[RPBE] Co in Fm-3m, C trapped at a vacancy, ferromagnetic, vacancies in equilibrium, under 1 bar each of CH4 and H2, if no compound forms (remark: not checked against measurements): log10 of the carbon solubility (atoms per host atom) at 100 °C = -36.5, log10 of the carbon solubility (atoms per host atom) at 400 °C = -17.5, log10 of the carbon solubility (atoms per host atom) at 800 °C = -8.5
[RPBE on rescaled r2SCAN geometries] Ti in P63/mmc, #194, C trapped at a vacancy, vacancies in thermal equilibrium, CH4 and H2 partial pressures of 1 bar each, neglecting compound formation (remark: not checked against measurements; a site further from the vacancy may bind it more; beyond the dilute limit, so only a formal value): log10 of the carbon solubility (atoms per host atom) at 800 °C = -0.5
[RPBE on rescaled r2SCAN geometries] Rh in Fm-3m, #225, C_i, p(CH4) = p(H2) = 1 bar, assuming no compound formation (remark: the same calculation in r2SCAN missed its lab check on heats of solution): log10 of the carbon solubility (atoms per host atom) at 100 °C = -19.5, log10 of the carbon solubility (atoms per host atom) at 400 °C = -8.5, log10 of the carbon solubility (atoms per host atom) at 800 °C = -3.2